- corundum (aluminum oxide), C on the O site, charge +1, spin 1/2, about C1 symmetry, nucleus: Al with 5 O at 1.85 to 2.00 Å and 1 C at 2.06 Å, 2.06 Å from the atom with the most spin: DD-PBE0 on HSE06 geometries (remark: this charge is never the stable one) ²⁷Al quadrupolar coupling constant -4.11 MHz, atomic spin population (Voronoi partitioning) 0.035 electrons
- wurtzite aluminum nitride, As on the Al site, charge +1, spin 1/2, about Cs symmetry, nucleus: Al with 4 N at 1.88 to 1.90 Å, 7.71 Å from the atom with the most spin, mean of 2 alike: DD-PBE0 on HSE06 geometries (remark: this charge is never the stable one) ²⁷Al quadrupolar coupling constant 1.76 MHz, atomic spin population (Voronoi partitioning) 0.002 electrons